First-principles data

We ran PET-MAD (a learned potential) on oxygen on a monolayer of Rh on Ir(111), after 3 L of O2 at 400 K and found that its ΔE_ads for the last O atoms to adsorb is -2.49 eV and its integral adsorption energy per O atom is -2.64 eV.
We ran BEEF-vdW (VASP) on O* on Pt_ML/Ru(0001) after O2 exposure (3 L, T = 350 K) and found that its ΔE_ads for the last O atoms to adsorb is -0.305 eV and its integral adsorption energy per O atom is -0.247 eV.
When O on Pt(111) exposed to 1000 L O2 at 300 K is calculated with the mean of r2SCAN and BEEF-vdW (remark: a saddle wasn't confirmed), the ΔE_ads for the last O atoms to adsorb is -1.08 eV and the integral adsorption energy per O atom is -1.07 eV.
When O on Ru(0001) exposed to 30 L O2 at 400 K is calculated with r2SCAN (VASP), the ΔE_ads for the last O atoms to adsorb is -2.40 eV and the integral adsorption energy per O atom is -2.75 eV.
We ran PET-MAD (a learned potential) on O on Zr(0001) exposed to 30 L O2 at 300 K and found that its ΔE_ads for the last O atoms to adsorb is -6.46 eV and its integral adsorption energy per O atom is -6.82 eV.
We ran the mean of r2SCAN and BEEF-vdW on oxygen on Mo(110), after 20 L of O2 at 450 K and found that its ΔE_ads for the last O atoms to adsorb is -3.62 eV and its integral adsorption energy per O atom is -4.00 eV.
When O on Rh(111) exposed to 3.5 L O2 at 300 K is calculated with BEEF-vdW (VASP), the ΔE_ads for the last O atoms to adsorb is -1.69 eV and the integral adsorption energy per O atom is -1.74 eV.
We ran the mean of r2SCAN and BEEF-vdW on oxygen on W(110), after 1000 L of O2 at 250 K and found that its ΔE_ads for the last O atoms to adsorb is -3.38 eV and its integral adsorption energy per O atom is -3.85 eV.